First-principles data

Mg2ZnCd3Se3Te3 [Cm, #8] was studied in WC (remark: doubtful: it includes the strain energy of another functional's geometry), where its mixing energy relative to MgCdSeTe and ZnCdSeTe in the R3m structure equals -0.089 meV per atom.